According to PBEsol at r2SCAN's lattice, the (H_{i} + W_{Hf}) complex in ordered Hf0.5Zr0.5O2 (Pc) (polar orthorhombic polymorph, Hf/Zr ordered in alternate (001) layers, net charge 0, local symmetry C1) has a H–W bond length at the defect of 1.690 Å.